Computed values

| Formula | Symmetry | Method | Remark | Top optical phonon [cm-1] |
|---|---|---|---|---|
| SrCu<sub>3</sub>O<sub>4</sub> | Cmmm, No. 65 | PBEsol | doubtful; without LO-TO splitting | 551 |
| Ta2Cr | P4/nmm | PBEsol | without LO-TO splitting | 295 |